Task: estimate the r2SCAN+rVV10 result for Sr5Bi3O (space group I4/mcm).
Answer: heat of formation -1.6 eV/atom

Q: What does r2SCAN+rVV10 give for Bi23MoSbAs7Se24 (space group Cm)?
A: The heat of formation is -0.3 eV/atom.

Task: estimate the r2SCAN result for Ba2ScInSnO3 (space group P4/nmm).
Answer: heat of formation -2.4 eV/atom

Q: What does r2SCAN+U+rVV10 give for Li2NiO2 (space group R-3m)?
A: The heat of formation is -1.7 eV/atom.